Calculated properties

According to r²SCAN, an O atom (bonded to 1 In and 2 Ga; 2.98 Å from the defect) at an O vacancy (charge 0; the missing O was bonded to 1 In, 1 Ga and 1 Zn; nearest metals Ga at 1.5 Å, In at 1.6 Å, Zn at 2.2 Å, Ga at 3.3 Å and Ga at 3.6 Å) in amorphous oxide with a metal composition of In:Ga:Zn = 1:4:1 (remark: not checked against measurements; a learned potential made the glass; with the core hole its sign may differ) has an initial-state O 1s binding-energy shift (relative to its element's mean in the defect-free film) of -0.05 eV and an initial-state O 1s binding-energy shift (relative to the same atom without the defect) of 0.11 eV.

According to r²SCAN, an O atom (bonded to 1 In and 3 Zn; 3.83 Å from the defect) at an O vacancy holding one H (charge -1; as H on metal; the missing O was bonded to 1 In and 2 Zn; nearest metals Zn at 1.9 Å, Zn at 2.0 Å, In at 2.4 Å, In at 2.7 Å and Zn at 2.8 Å) in amorphous oxide with a metal composition of In:Ga:Zn = 5:1:6 (remark: not checked against measurements; a learned potential made the glass; metals trap two of the electrons, and in HSE06 such forms are almost never as stable as charge +1; without the cell's charged background, about 0.2 eV higher per unit of positive charge; with the core hole its sign may differ) has an initial-state O 1s binding-energy shift (relative to its element's mean in the defect-free film) of -0.24 eV and an initial-state O 1s binding-energy shift (relative to the same atom without the defect) of 0.01 eV.

According to r²SCAN, an O atom (bonded to 3 In and 1 Ga; 2.23 Å from the defect) at interstitial H (charge -1; as a hydroxyl; nearest metals Zn at 2.5 Å, Zn at 2.5 Å, In at 2.7 Å, Ga at 2.7 Å and Zn at 3.2 Å) in amorphous oxide with a metal composition of In:Ga:Zn = 2:1:3 (remark: not checked against measurements; a learned potential made the glass; it may ionize in a larger cell; metals trap two of the electrons, and in HSE06 such forms are almost never as stable as charge +1; without the cell's charged background, about 0.2 eV higher per unit of positive charge; with the core hole its sign may differ) has an initial-state O 1s binding-energy shift (relative to its element's mean in the defect-free film) of -0.22 eV and an initial-state O 1s binding-energy shift (relative to the same atom without the defect) of -0.18 eV.

At the r²SCAN level, an O atom (bonded to 1 In and 3 Zn; to 1 In and 2 Zn without the defect; 3.57 Å from the defect) at an O vacancy (charge 0; the missing O was bonded to 2 In and 2 Zn; nearest metals Zn at 1.7 Å, In at 1.9 Å, In at 2.3 Å, Zn at 2.3 Å and Zn at 2.9 Å) in a-In-Zn-O (cation ratio In:Zn = 1:5) (remark: not checked against measurements; a learned potential made the glass; it may ionize in a larger cell; with the core hole its sign may differ) shows an initial-state O 1s binding-energy shift (relative to its element's mean in the defect-free film) of -0.04 eV and an initial-state O 1s binding-energy shift (relative to the same atom without the defect) of 0.04 eV.

According to r²SCAN, an O atom (bonded to 3 In and 1 Ga; 3.72 Å from the defect) at an O vacancy (charge +2; the missing O was bonded to 3 In; nearest metals In at 2.3 Å, In at 2.6 Å, Ga at 2.9 Å, In at 3.3 Å and Ga at 3.4 Å) in a-In-Ga-O (cation ratio In:Ga = 2:1) (remark: not checked against measurements; a learned potential made the glass; without the cell's charged background, about 0.2 eV higher per unit of positive charge; with the core hole its sign may differ) has an initial-state O 1s binding-energy shift (relative to its element's mean in the defect-free film) of -0.02 eV and an initial-state O 1s binding-energy shift (relative to the same atom without the defect) of -0.11 eV.

According to r²SCAN, an O atom (bonded to 2 In and 1 Zn; 3.11 Å from the defect) at an O vacancy holding one H (charge -1; as H on metal; the missing O was bonded to 4 Zn; nearest metals Zn at 1.7 Å, Zn at 1.7 Å, Zn at 1.9 Å, Zn at 2.3 Å and Zn at 3.2 Å) in amorphous In-Zn oxide (In:Zn = 1:2) (remark: not checked against measurements; a learned potential made the glass; it may ionize in a larger cell; metals trap two of the electrons, and in HSE06 such forms are almost never as stable as charge +1; without the cell's charged background, about 0.2 eV higher per unit of positive charge; with the core hole its sign may differ) has an initial-state O 1s binding-energy shift (relative to its element's mean in the defect-free film) of -0.15 eV and an initial-state O 1s binding-energy shift (relative to the same atom without the defect) of -0.06 eV.

At the r²SCAN level, an O atom (bonded to 1 Ga and 2 Zn; 3.07 Å from the defect) at an O vacancy (charge +2; the missing O was bonded to 2 Ga and 1 Zn; nearest metals Zn at 1.6 Å, Ga at 2.2 Å, Ga at 2.6 Å, Zn at 3.2 Å and Ga at 3.3 Å) in a-Ga-Zn-O (cation ratio Ga:Zn = 1:1) (remark: not checked against measurements; a learned potential made the glass; includes a lasting rearrangement of the glass; without the cell's charged background, about 0.2 eV higher per unit of positive charge; with the core hole its sign may differ) shows an initial-state O 1s binding-energy shift (relative to its element's mean in the defect-free film) of -0.45 eV and an initial-state O 1s binding-energy shift (relative to the same atom without the defect) of -0.08 eV.

At the r²SCAN level, an O atom (neighbours In at 2.11 Å (which has 6 O), In at 2.11 Å (4 O), In at 2.12 Å (5 O), In at 2.44 Å (6 O); 2.63 Å from the defect) at interstitial H (charge -1; as H on metal; nearest metals In at 1.8 Å, In at 1.9 Å, In at 3.0 Å, In at 3.4 Å and Zn at 3.7 Å) in a-In-Zn-O (cation ratio In:Zn = 2:1) (remark: not checked against measurements; a learned potential made the glass; usually not the lowest form at this charge; includes a lasting rearrangement of the glass; without the cell's charged background, about 0.2 eV higher per unit of positive charge; with the core hole its sign may differ) shows an initial-state O 1s binding-energy shift (relative to its element's mean in the defect-free film) of 0.11 eV and an initial-state O 1s binding-energy shift (relative to the same atom without the defect) of 0.50 eV.

At the r²SCAN level, an O atom (bonded to 2 Ga and 1 Zn; 2.53 Å from the defect) at an O vacancy (charge +2; the missing O was bonded to 3 Ga; nearest metals Ga at 2.7 Å, Ga at 2.7 Å, Ga at 3.3 Å, Zn at 3.3 Å and Ga at 3.3 Å) in a-Ga-Zn-O (cation ratio Ga:Zn = 2:1) (remark: not checked against measurements; a learned potential made the glass; without the cell's charged background, about 0.2 eV higher per unit of positive charge; with the core hole its sign may differ) shows an initial-state O 1s binding-energy shift (relative to its element's mean in the defect-free film) of -0.46 eV and an initial-state O 1s binding-energy shift (relative to the same atom without the defect) of 0.06 eV.

At the r²SCAN level, an O atom (bonded to 3 Ga; 1.90 Å from the defect) at interstitial H (charge -1; as a hydroxyl; nearest metals Ga at 2.3 Å, Ga at 2.5 Å, Ga at 2.6 Å, Ga at 2.7 Å and Ga at 2.9 Å) in a-In-Ga-O (cation ratio In:Ga = 1:5) (remark: not checked against measurements; a learned potential made the glass; metals trap two of the electrons, and in HSE06 such forms are almost never as stable as charge +1; includes a lasting rearrangement of the glass; without the cell's charged background, about 0.2 eV higher per unit of positive charge; with the core hole its sign may differ) shows an initial-state O 1s binding-energy shift (relative to its element's mean in the defect-free film) of -0.72 eV and an initial-state O 1s binding-energy shift (relative to the same atom without the defect) of -0.93 eV.

According to r²SCAN, an O atom (bonded to 2 In and 2 Ga; 3.11 Å from the defect) at an O vacancy holding one H (charge -1; as H on metal; the missing O was bonded to 1 In, 1 Ga and 1 Zn; nearest metals In at 1.7 Å, Ga at 1.8 Å, Ga at 2.7 Å, Ga at 3.1 Å and In at 3.7 Å) in amorphous oxide with a metal composition of In:Ga:Zn = 3:2:1 (remark: not checked against measurements; a learned potential made the glass; metals trap two of the electrons, and in HSE06 such forms are almost never as stable as charge +1; includes a lasting rearrangement of the glass; without the cell's charged background, about 0.2 eV higher per unit of positive charge; with the core hole its sign may differ) has an initial-state O 1s binding-energy shift (relative to its element's mean in the defect-free film) of -0.11 eV and an initial-state O 1s binding-energy shift (relative to the same atom without the defect) of 0.02 eV.

According to r²SCAN, an O atom (bonded to 2 In and 1 Ga; 1.91 Å from the defect) at interstitial H (charge -1; as a hydroxyl; nearest metals Ga at 2.5 Å, In at 2.6 Å, In at 2.7 Å, In at 3.0 Å and In at 3.2 Å) in amorphous oxide with a metal composition of In:Ga:Zn = 2:3:1 (remark: not checked against measurements; a learned potential made the glass; it may ionize in a larger cell; metals trap two of the electrons, and in HSE06 such forms are almost never as stable as charge +1; without the cell's charged background, about 0.2 eV higher per unit of positive charge; with the core hole its sign may differ) has an initial-state O 1s binding-energy shift (relative to its element's mean in the defect-free film) of -0.12 eV and an initial-state O 1s binding-energy shift (relative to the same atom without the defect) of -0.07 eV.

According to r²SCAN, an O atom (bonded to 4 Ga; 3.84 Å from the defect) at an O vacancy (charge +2; the missing O was bonded to 3 Ga; nearest metals Ga at 1.6 Å, Ga at 2.1 Å, Ga at 2.2 Å, Ga at 3.1 Å and Ga at 3.3 Å) in amorphous Ga2O3 (remark: not checked against measurements; a learned potential made the glass; includes a lasting rearrangement of the glass; without the cell's charged background, about 0.2 eV higher per unit of positive charge; with the core hole its sign may differ) has an initial-state O 1s binding-energy shift (relative to its element's mean in the defect-free film) of 0.16 eV and an initial-state O 1s binding-energy shift (relative to the same atom without the defect) of -0.05 eV.

According to r²SCAN, an O atom (bonded to 1 Ga and 2 Zn; 2.88 Å from the defect) at an O vacancy holding one H (charge -1; as H on metal; the missing O was bonded to 1 In, 1 Ga and 2 Zn; nearest metals Ga at 1.7 Å, Zn at 1.9 Å, In at 2.1 Å, Zn at 2.2 Å and Zn at 3.4 Å) in amorphous InGaZnO₄ generated with a cooling rate of 270 K/ps (remark: not checked against measurements; a learned potential made the glass; metals trap two of the electrons, and in HSE06 such forms are almost never as stable as charge +1; without the cell's charged background, about 0.2 eV higher per unit of positive charge; with the core hole its sign may differ) has an initial-state O 1s binding-energy shift (relative to its element's mean in the defect-free film) of -0.46 eV and an initial-state O 1s binding-energy shift (relative to the same atom without the defect) of -0.21 eV.

According to r²SCAN, an O atom (bonded to 3 In and 1 Ga; 2.96 Å from the defect) at an O vacancy holding one H (charge +1; as H on metal; the missing O was bonded to 4 In; nearest metals In at 2.0 Å, In at 2.2 Å, In at 2.4 Å, In at 2.6 Å and In at 3.3 Å) in a-In-Ga-O (cation ratio In:Ga = 3:1) (remark: not checked against measurements; a learned potential made the glass; without the cell's charged background, about 0.2 eV higher per unit of positive charge; with the core hole its sign may differ) has an initial-state O 1s binding-energy shift (relative to its element's mean in the defect-free film) of 0.16 eV and an initial-state O 1s binding-energy shift (relative to the same atom without the defect) of 0.14 eV.

According to r²SCAN, an O atom (bonded to 1 Ga and 3 Zn; 3.74 Å from the defect) at an O vacancy (charge 0; the missing O was bonded to 2 Ga and 1 Zn; nearest metals Ga at 1.5 Å, Ga at 1.5 Å, Zn at 2.1 Å, Zn at 3.0 Å and Zn at 3.4 Å) in a-Ga-Zn-O (cation ratio Ga:Zn = 1:5) (remark: not checked against measurements; a learned potential made the glass; with the core hole its sign may differ) has an initial-state O 1s binding-energy shift (relative to its element's mean in the defect-free film) of 0.12 eV and an initial-state O 1s binding-energy shift (relative to the same atom without the defect) of 0.04 eV.

At the r²SCAN level, an O atom (bonded to 4 In; to 3 In without the defect; 3.66 Å from the defect) at interstitial H (charge -1; as a hydroxyl; nearest metals In at 2.4 Å, In at 2.7 Å, In at 2.8 Å, In at 2.8 Å and Zn at 3.2 Å) in a-In-Zn-O (cation ratio In:Zn = 5:1) (remark: not checked against measurements; a learned potential made the glass; it may ionize in a larger cell; metals trap two of the electrons, and in HSE06 such forms are almost never as stable as charge +1; includes a lasting rearrangement of the glass; without the cell's charged background, about 0.2 eV higher per unit of positive charge; with the core hole its sign may differ) shows an initial-state O 1s binding-energy shift (relative to its element's mean in the defect-free film) of 0.45 eV and an initial-state O 1s binding-energy shift (relative to the same atom without the defect) of 0.42 eV.

According to r²SCAN, an O atom (bonded to 1 In, 1 Ga and 2 Zn; to 1 In, 1 Ga and 1 Zn without the defect; 2.25 Å from the defect) at an O vacancy holding one H (charge -1; as H on metal; the missing O was bonded to 2 In, 1 Ga and 1 Zn; nearest metals Zn at 2.0 Å, Ga at 2.1 Å, In at 2.3 Å, In at 2.5 Å and In at 3.2 Å) in amorphous oxide with a metal composition of In:Ga:Zn = 3:1:1 (remark: not checked against measurements; a learned potential made the glass; it may ionize in a larger cell; metals trap two of the electrons, and in HSE06 such forms are almost never as stable as charge +1; without the cell's charged background, about 0.2 eV higher per unit of positive charge; with the core hole its sign may differ) has an initial-state O 1s binding-energy shift (relative to its element's mean in the defect-free film) of -0.14 eV and an initial-state O 1s binding-energy shift (relative to the same atom without the defect) of 0.03 eV.

At the r²SCAN level, an O atom (bonded to 2 In and 1 Ga; 3.53 Å from the defect) at an O vacancy (charge +2; the missing O was bonded to 2 In and 1 Ga; nearest metals In at 1.6 Å, Ga at 2.6 Å, In at 2.6 Å, Ga at 3.1 Å and Ga at 3.6 Å) in a-In-Ga-O (cation ratio In:Ga = 1:2) (remark: not checked against measurements; a learned potential made the glass; includes a lasting rearrangement of the glass; without the cell's charged background, about 0.2 eV higher per unit of positive charge; with the core hole its sign may differ) shows an initial-state O 1s binding-energy shift (relative to its element's mean in the defect-free film) of -0.22 eV and an initial-state O 1s binding-energy shift (relative to the same atom without the defect) of -0.09 eV.

At the r²SCAN level, an O atom (bonded to 4 In; 2.74 Å from the defect) at interstitial H (charge -1; as H on metal; nearest metals In at 1.8 Å, In at 2.0 Å, In at 3.1 Å, In at 3.2 Å and In at 3.2 Å) in non-crystalline In₂O₃ (remark: not checked against measurements; a learned potential made the glass; usually not the lowest form at this charge; without the cell's charged background, about 0.2 eV higher per unit of positive charge; with the core hole its sign may differ) shows an initial-state O 1s binding-energy shift (relative to its element's mean in the defect-free film) of 0.08 eV and an initial-state O 1s binding-energy shift (relative to the same atom without the defect) of -0.27 eV.

At the r²SCAN level, an O atom (bonded to 4 In; 3.51 Å from the defect) at an O vacancy holding one H (charge +1; as H on metal; the missing O was bonded to 4 In; nearest metals In at 2.0 Å, In at 2.0 Å, In at 2.3 Å, In at 3.6 Å and In at 3.6 Å) in amorphous In-Ga-Zn oxide (In:Ga:Zn = 5:1:3) (remark: not checked against measurements; a learned potential made the glass; without the cell's charged background, about 0.2 eV higher per unit of positive charge; with the core hole its sign may differ) shows an initial-state O 1s binding-energy shift (relative to its element's mean in the defect-free film) of -0.30 eV and an initial-state O 1s binding-energy shift (relative to the same atom without the defect) of 0.18 eV.

At the r²SCAN level, an O atom (bonded to 2 In and 1 Zn; to 3 In and 1 Zn without the defect; 2.91 Å from the defect) at an O vacancy holding two H (charge 0; as two H on metals; the missing O was bonded to 3 In; nearest metals In at 1.9 Å, In at 2.3 Å, In at 2.4 Å, Zn at 3.2 Å and Zn at 3.3 Å) in a-In-Zn-O (cation ratio In:Zn = 1:1) (remark: not checked against measurements; a learned potential made the glass; includes a lasting rearrangement of the glass; with the core hole its sign may differ) shows an initial-state O 1s binding-energy shift (relative to its element's mean in the defect-free film) of -0.06 eV and an initial-state O 1s binding-energy shift (relative to the same atom without the defect) of -0.14 eV.

At the r²SCAN level, an O atom (bonded to 2 Ga and 1 Zn; 2.91 Å from the defect) at an O vacancy holding one H (charge -1; as H on metal; the missing O was bonded to 2 In and 1 Ga; nearest metals Zn at 1.6 Å, Ga at 1.7 Å, In at 2.3 Å, In at 2.5 Å and In at 3.7 Å) in amorphous In-Ga-Zn oxide (In:Ga:Zn = 1:2:1) (remark: not checked against measurements; a learned potential made the glass; metals trap two of the electrons, and in HSE06 such forms are almost never as stable as charge +1; without the cell's charged background, about 0.2 eV higher per unit of positive charge; with the core hole its sign may differ) shows an initial-state O 1s binding-energy shift (relative to its element's mean in the defect-free film) of -0.40 eV and an initial-state O 1s binding-energy shift (relative to the same atom without the defect) of -0.09 eV.

According to r²SCAN, an O atom (neighbours Ga at 1.91 Å (which has 4 O), Zn at 1.92 Å (3 O), Zn at 2.07 Å (4 O), Zn at 2.39 Å (5 O); 2.42 Å from the defect) at an O vacancy holding one H (charge +1; as H on metal; the missing O was bonded to 1 Ga and 3 Zn; nearest metals Ga at 1.7 Å, Zn at 2.0 Å, Zn at 2.1 Å, Zn at 2.6 Å and Zn at 3.4 Å) in amorphous oxide with a metal composition of In:Ga:Zn = 1:3:6 (remark: not checked against measurements; a learned potential made the glass; without the cell's charged background, about 0.2 eV higher per unit of positive charge; with the core hole its sign may differ) has an initial-state O 1s binding-energy shift (relative to its element's mean in the defect-free film) of 0.27 eV and an initial-state O 1s binding-energy shift (relative to the same atom without the defect) of 0.61 eV.

According to r²SCAN, an O atom (bonded to 3 In and 1 Zn; 3.17 Å from the defect) at interstitial H (charge -1; as a hydroxyl; nearest metals In at 2.3 Å, Zn at 2.4 Å, In at 2.5 Å, In at 2.7 Å and In at 2.9 Å) in amorphous In-Ga-Zn oxide (In:Ga:Zn = 10:1:1) (remark: not checked against measurements; a learned potential made the glass; it may ionize in a larger cell; metals trap two of the electrons, and in HSE06 such forms are almost never as stable as charge +1; includes a lasting rearrangement of the glass; without the cell's charged background, about 0.2 eV higher per unit of positive charge; with the core hole its sign may differ) has an initial-state O 1s binding-energy shift (relative to its element's mean in the defect-free film) of 0.24 eV and an initial-state O 1s binding-energy shift (relative to the same atom without the defect) of -0.26 eV.

According to r²SCAN, an O atom (bonded to 1 Ga and 2 Zn; 2.91 Å from the defect) at interstitial H (charge -1; as H on metal; nearest metals Zn at 1.7 Å, In at 2.0 Å, In at 2.8 Å, Zn at 3.1 Å and Ga at 3.4 Å) in amorphous oxide with a metal composition of In:Ga:Zn = 1:1:2 (remark: not checked against measurements; a learned potential made the glass; usually not the lowest form at this charge; without the cell's charged background, about 0.2 eV higher per unit of positive charge; with the core hole its sign may differ) has an initial-state O 1s binding-energy shift (relative to its element's mean in the defect-free film) of -0.66 eV and an initial-state O 1s binding-energy shift (relative to the same atom without the defect) of -0.15 eV.

According to r²SCAN, an O atom (bonded to 2 In and 2 Zn; to 3 In and 1 Zn without the defect; 3.28 Å from the defect) at an O vacancy (charge 0; the missing O was bonded to 1 In and 3 Zn; nearest metals Zn at 1.6 Å, Zn at 1.8 Å, Zn at 1.8 Å, In at 2.6 Å and Zn at 3.1 Å) in a-In-Zn-O (cation ratio In:Zn = 1:3) (remark: not checked against measurements; a learned potential made the glass; with the core hole its sign may differ) has an initial-state O 1s binding-energy shift (relative to its element's mean in the defect-free film) of 0.08 eV and an initial-state O 1s binding-energy shift (relative to the same atom without the defect) of 0.03 eV.

According to r²SCAN, an O atom (bonded to 3 In and 1 Ga; 3.24 Å from the defect) at an O vacancy holding two H (charge +2; as one H on metal and a hydroxyl; the missing O was bonded to 3 In and 1 Zn; nearest metals Zn at 1.9 Å, In at 2.1 Å, In at 2.2 Å, Ga at 3.7 Å and In at 3.8 Å) in amorphous In-Ga-Zn oxide (In:Ga:Zn = 2:1:2) (remark: not checked against measurements; a learned potential made the glass; without the cell's charged background, about 0.2 eV higher per unit of positive charge; with the core hole its sign may differ) has an initial-state O 1s binding-energy shift (relative to its element's mean in the defect-free film) of 0.14 eV and an initial-state O 1s binding-energy shift (relative to the same atom without the defect) of 0.01 eV.